Computed values

Q: What does SCAN+rVV10 give for the (100) surface of RhAsP (space group P21/c) (10.9 Å film) (remark: doubtful: the gap is so narrow that the bands may be crossed or inverted)?
A: The computed band gap is 0.13 eV.

Q: What does LDA give for the Ge_C defect in orthorhombic Al4CO4 (aluminum tetraoxycarbide) (space group Cmc2_1) (substitution level 1/6) (remark: doubtful: it includes the strain energy of another functional's geometry)?
A: The substitution energy is 2.58 eV.

Q: What does r2SCAN+D3(BJ) give for TaSnSSe3 (space group Pm)?
A: The volume is 24.5 Å³/atom.

Task: estimate the SevenNet-l3i5 (machine-learned potential) result for monoclinic TaNbVO6 (space group Cm).
Answer: shear modulus (Hill average) 52.29 GPa, Young's modulus (Hill average) 135.1 GPa, highest zone-centre vibration of the computed cell 777.6 cm⁻¹, energy of mixing from Ta2VO6 and Nb2VO6 in the C2/m structure -0.139 meV/atom, Poisson's ratio (Hill average) 0.292 and longitudinal speed of sound in a polycrystal 5.478 km/s